{"formula": "trigonal K-Li-Ac-Bi compound KLi2AcBi2 (11-20)", "sg": "P-3m1", "case": "slab thickness = 9.8 Å", "xc": "HSEsol", "theoretical minimum vertical band gap [eV]": 1.079}
{"formula": "rhombohedral Ba-Pt compound Ba2Pt (11-20)", "sg": "R-3m", "case": "slab thickness = 13.5 Å", "xc": "r2SCAN+SOC", "D(E) averaged from about 0.2 eV below to about 0.2 eV above E_F [states/eV per atom]": 0.626}
{"formula": "MgZnSnO4", "sg": "Imma", "case": "neutral Mg-on-Sn antisite, 28-atom cell", "xc": "GGA-PBEsol", "remark": "doubtful: the moment doesn't fit the electron count, so bands are partly filled on this k-mesh", "net spin magnetisation per cell [μ_B]": 0.997, "highest spin moment of any atom [μ_B]": 0.118}
{"formula": "ZrCrNi4", "sg": "F-43m", "case": "Ta substituting for Zr, 1 in 4", "xc": "GGA-PBEsol", "remark": "not the ground state", "D(E) averaged from about 0.4 eV below to about 0.4 eV above E_F [states/eV per atom]": 1.042, "electron spin polarization in an energy window around E_F [%]": 8.73, "net spin magnetisation per cell [μ_B]": 17.64, "highest spin moment of any atom [μ_B]": 3.146}